DFT results

At the r²SCAN+rVV10 level, Ba3NaPS3Br4 [No. 173] shows a magnetization M of 0.0 Bohr magnetons per atom.
According to DFT-r2SCAN, Al3K9H4F14 [No. 14] has a magnetization M of 0.0 Bohr magnetons per atom.
At the r²SCAN+rVV10 level, AuSr16Tl15Br32Cl16 [No. 1] shows a magnetization M of 0.0 Bohr magnetons per atom.
At the r²SCAN+U level, Mn8LuSr7Se8O48 [No. 1] (remark: the magnetic order is undecided) shows a magnetization M of 0.0 Bohr magnetons per atom.
According to r²SCAN+rVV10, La2Rb2S3 [No. 166] has a magnetization M of 0.0 Bohr magnetons per atom.
Experiment gives Fe0.75Rh0.25 (alloy) a saturation moment per atom of 2.39 μB (0 K). At the DFT-r2SCAN level, RhFe3 [No. 129] (remark: the magnetic order is undecided) shows a magnetization M of 2.3 Bohr magnetons per atom.
At the DFT-r2SCAN level, Fe16ZrHf3Sc4 [No. 215] shows a magnetization M of 1.2 Bohr magnetons per atom.
At the r²SCAN+rVV10 level, Al7Zn2Li3Sb4Te8 [No. 1] shows a magnetization M of 0.0 Bohr magnetons per atom.